Calculated properties

a free-standing (111) film of 5 cation layers cut from rhombohedral (R3) HfO2, indexed on a 5.1 × 5.1 × 5.1 Å cell, with 2 H2O taken up on each face per 44 Å² cell, faces named by its polarization as cut; one-shot HSE06 on r²SCAN+rVV10 orbitals and geometries (remark: not checked against measurements; the film left that phase as it relaxed, and what it became depends on the search); excess energy per surface area (mean of both faces, relative to the crystal and free H2O at 0 K): -0.065 J/m²; energy relative to the bulk monoclinic (P21/c) phase and free H2O at 0 K: 193.1 meV per cation
ZnInGaO4 (R3m), B on In's site; HSE06 (remark: the carriers may be the host's own; a charge may not be stable; the host's gap may be too narrow); transition level above valence band (+2/0): 0.83 eV; transition level below conduction band (+2/0): 2.21 eV
alpha-quartz SiO2 (P3221), Ge on Si's site next to interstitial O, charge +1, spin 1/2, about C1 symmetry, nucleus: Si with 4 O at 1.61 to 1.64 Å, 3.22 Å from the atom with the most spin; DD-PBE0 on HSE06 geometries; net spin on the atom (in its Voronoi cell): 0.000 electrons
Si (Fd-3m), Si PKA, E_PKA = 15.7 eV, single run, coordination 4 Si, 144-atom box, 0 K, recoil angle ≈3° to [211] and 22° to a PKA-to-neighbor bond vector, impact parameter b = 0.9 Å for Si 2.2 Å ahead; r²SCAN molecular dynamics; kinetic energy of the struck atom (at 37.19 fs): 0.92 eV; kinetic energy of the struck atom (at 55.62 fs): 0.74 eV; kinetic energy of the struck atom (at 83.08 fs): 0.53 eV
CCHCO adsorbed on the Ru (10-15) facet; r²SCAN+rVV10//rev-vdW-DF2 (remark: the same calculation in rev-vdW-DF2 missed its lab check); formation energy (against CH4(g), H2O(g) and H2(g)): 3.27 eV
bond cleavage in gaseous CH2Cl⁻ yielding CH2⁻ and a neutral Cl atom; ωB97M-V//ωB97X-D3(BJ) (remark: not checked against measurements); dissociation energy at 0 K: 4.11 eV
clean Mo(110), reaction SiMe3(NHSiMe3) → SiMe3* + NHSiMe3* (SiMe3(NHSiMe3) = hexamethyldisilazane), surface cell area 1.12 nm²; RPBE//r²SCAN+rVV10 (remark: r2SCAN+rVV10 missed its lab check on barriers; from a constrained structure, not a true saddle); activation barrier (from the adsorbed state): 0.52 eV; transition-state energy (relative to the separated reactants): 1.45 eV